{"compound": "methylated amorphous SiO2 with 2.8 Si-CH3/nm² and 1.4 OH/nm² (model of SiOCH)", "system": "reaction [C8H17O3P]H* + RuO4 → [C8H17O3P]ORuO2(OH)* at a full inhibitor layer of octylphosphonic acid (bound by OctPO3H2 + OH* → PC8H18O3* + H2O; 0.7 per nm²), 1.45 nm² cell, gas at 10 Pa", "method": "transition-state theory on r2SCAN+rVV10", "remark": "not checked against measurements; one patch of a glass that a learned potential made; the slab may have a lower form; with estimated vibrations", "base-10 logarithm of the per-site net rate in s⁻¹ at 150 °C, assuming no competing reactions": -5.4, "base-10 logarithm of the per-site net rate in s⁻¹ at 250 °C, assuming no competing reactions": -4.3, "base-10 logarithm of the per-site net rate in s⁻¹ at 350 °C, assuming no competing reactions": -3.4}
{"compound": "a-Si3N4 with an areal density of 4.3 per nm² for NH2 and 4.3 per nm² for NH", "system": "reaction NH2* + AcOH → OAc* + NH3 (AcOH = acetic acid), 1.16 nm² cell, gas at 10 Pa", "method": "transition-state theory on optB88-vdW//r2SCAN+rVV10", "remark": "r2SCAN+rVV10 missed its lab check on sticking probabilities; an unconfirmed saddle; its edge-sharing tetrahedra may be unusually reactive; one patch of a glass that a learned potential made; the slab has a lower form; with estimated vibrations", "base-10 logarithm of the per-site net rate in s⁻¹ at 150 °C, assuming no competing reactions": 1.4, "base-10 logarithm of the per-site net rate in s⁻¹ at 250 °C, assuming no competing reactions": 1.0, "base-10 logarithm of the per-site net rate in s⁻¹ at 350 °C, assuming no competing reactions": 0.8, "base-10 logarithm of the per-site net rate in s⁻¹ at 450 °C, assuming no competing reactions": 0.6}